First-principles data

r2SCAN+rVV10, averaged at 300 K gives wurtzite-derived WZn3N4 an average hole effective mass of 1.53 m_e.
r2SCAN, averaged at 300 K, over all directions gives NbNaO2 (P6_3/mmc) an average hole effective mass of 0.73 m_e.
r2SCAN, averaged at 300 K, over all directions gives Cu2B2Se3S (C2) an average hole effective mass of 0.48 m_e.
r2SCAN, averaged at 300 K, over all directions gives Sc2BaS4 (Pnma) an average hole effective mass of 0.87 m_e.
r2SCAN+rVV10, without spin-orbit coupling, averaged at 300 K, over all directions predicts that spinel CdLu2Se4 has an average hole effective mass of 0.78 m_e.
r2SCAN+rVV10, averaged at 300 K gives Ca2SnO4 (Pbam) an average hole effective mass of 2.89 m_e.
r2SCAN, averaged at 300 K, over all directions predicts that InAgSiS4 (I-4) has an average hole effective mass of 1.34 m_e.
r2SCAN+rVV10, without spin-orbit coupling, averaged at 300 K, over all directions predicts that MgBa2Ge2O7 (P-42_1m) has an average hole effective mass of 10.43 m_e.
r2SCAN+rVV10, averaged at 300 K predicts that olivine-type ScLiGeO4 has an average hole effective mass of 2.45 m_e.
r2SCAN+rVV10, without spin-orbit coupling, averaged at 300 K, over all directions predicts that MnHoO4 (I4_1/amd) has an average hole effective mass of 4.41 m_e.
r2SCAN+rVV10, averaged at 300 K predicts that K2MgZnF6 (Fm-3m) has an average hole effective mass of 9.10 m_e.
r2SCAN, averaged at 300 K, over all directions predicts that ZnIn2GeN4 (I-42m) has an average hole effective mass of 1.02 m_e.
r2SCAN+rVV10, averaged at 300 K predicts that Ga2Si2O7 (P2_1/c) has an average hole effective mass of 6.45 m_e.
r2SCAN, without spin-orbit coupling, averaged at 300 K, over all directions gives MnZn35O36 (P3m1) an average hole effective mass of 9.71 m_e.
r2SCAN, without spin-orbit coupling, averaged at 300 K, over all directions predicts that GaGeO3 (P-31m) has an average hole effective mass of 0.94 m_e.
r2SCAN, averaged at 300 K, over all directions predicts that GaCu2BSe4 (I-4) has an average hole effective mass of 0.80 m_e.
r2SCAN+rVV10, without spin-orbit coupling, averaged at 300 K, over all directions predicts that ZnSrSe2 (I-42d) has an average hole effective mass of 0.50 m_e.
r2SCAN, averaged at 300 K, over all directions gives Ga3SiCN3 (Pmn2_1) an average hole effective mass of 1.02 m_e.
r2SCAN, averaged at 300 K, over all directions predicts that HfTeO5 (Cc) has an average hole effective mass of 4.81 m_e.
r2SCAN+rVV10, averaged at 300 K predicts that NaZnAs (P4/nmm) has an average hole effective mass of 0.37 m_e.